- amorphous indium gallium zinc oxide with an atomic ratio of In:Ga:Zn = 2:1:1, In atom (bonded to 6 O; to 5 O without the defect; 3.64 Å from the defect) at interstitial H (charge -1; as H on metal; nearest metals Ga at 1.6 Å, Zn at 2.4 Å, In at 2.7 Å, In at 3.3 Å and In at 3.3 Å): HSE06 on r2SCAN geometries (remark: such values missed their lab check, which had only other elements; a learned potential made the glass; usually not the lowest form at this charge; the sign means little, as η is near 1) quadrupole coupling C_Q of ¹¹⁵In 214 MHz
- amorphous-phase In2O3, In atom (with a share of the trapped electrons; neighbours O at 2.16, 2.17, 2.26 and 2.28 Å; nearest metal In at 2.93 Å; 3.53 Å from the defect) at interstitial H (charge -1; as a hydroxyl; nearest metals In at 2.6 Å, In at 2.7 Å, In at 3.0 Å, In at 3.2 Å and In at 3.2 Å): r2SCAN (remark: such values missed their lab check, which had only other elements; a learned potential made the glass; it may ionize in a larger cell; metals trap two of the electrons, and in HSE06 such forms are almost never as stable as charge +1; includes a lasting rearrangement of the glass) quadrupole coupling C_Q of ¹¹⁵In 204 MHz, field-gradient asymmetry η 0.53
- amorphous InGaZnO4, In atom (bonded to 5 O and 1 H; to 6 O without the defect; 2.06 Å from the defect) (the lower in coupling of 2 such) at an O vacancy holding two H (charge 0; as two H on metals; the missing O was bonded to 3 In and 1 Ga; nearest metals Ga at 1.7 Å, In at 2.1 Å, In at 2.3 Å, In at 2.6 Å and Zn at 3.4 Å): LAK on r2SCAN geometries (remark: such values missed their lab check, which had only other elements; a learned potential made the glass) quadrupole coupling C_Q of ¹¹⁵In 85 MHz
- amorphous indium gallium zinc oxide with an atomic ratio of In:Ga:Zn = 1:2:1, In atom (bonded to 5 O at 2.15 to 2.18 Å), quenched sample no. 4, free of defects: LAK on r2SCAN geometries (remark: such values missed their lab check, which had only other elements; a learned potential made the glass) quadrupole coupling C_Q of ¹¹⁵In 233 MHz